Calculated properties

Task: estimate the scalar-relativistic ωB97M-V result for an isolated pair of neutral Si and Xe atoms (lowest electronic state found, head-on collision, by centre-of-mass energy) (remark: not checked against measurements).
Answer: distance of closest approach at 1000 eV 0.565 Å and distance of closest approach at 3000 eV 0.3782 Å